Calculated properties

With r²SCAN+rVV10, we obtain for GaAl5Sb4As2 (space group P-4m2) a magnetic moment of 0.00 μB per atom.
With r²SCAN+rVV10, we obtain for Si4B2O11 (space group C2/m) a magnetic moment of 0.00 μB per atom.
Calculations on SrLa6ThZr6N14 (space group R-3) with r2SCAN yield a magnetic moment of 0.00 μB per atom.
With r2SCAN, we obtain for ZnUO4 (space group Pbcn) a magnetic moment of 0.00 μB per atom.